Simulation summary

non-crystalline HfOF2, reaction Hf(CO)* + CO(g) → Hf(CO)2* at a top Hf atom (originally bonded to 6 F), A = 1.39 nm² per surface cell
functional: ωB97M-V//r²SCAN+rVV10
remark: not checked against measurements; a state may be metastable; one site of one small amorphous model
reaction energy for uptake of the ligand: -0.26 eV

ScF3(100) at its fivefold site, reaction Sc* + F* + iPrOH(g) → Sc(OiPr)* + HF(g) at a top Sc atom (originally bonded to 5 F), 1.62 nm² cell
functional: r²SCAN+rVV10
remark: not checked against measurements; includes a rearrangement of the surface
reaction energy for uptake of the ligand: 0.24 eV

Cl-covered GaN(0001) having three Cl atoms for each four uppermost Ga, reaction Ga(dmae)* + Cl* + Hdmae(g) → Ga(dmae)2* + HCl(g) (dmae = 2-dimethylaminoethoxide) at a top Ga atom (originally bonded to 3 N and 2 Cl), A = 1.05 nm² per surface cell
functional: HSE06-D3(BJ)//r²SCAN+rVV10
remark: not checked against measurements; a state may be metastable; crowded by its periodic images; the polar slab has an unscreened field
reaction energy for uptake of the ligand: 0.55 eV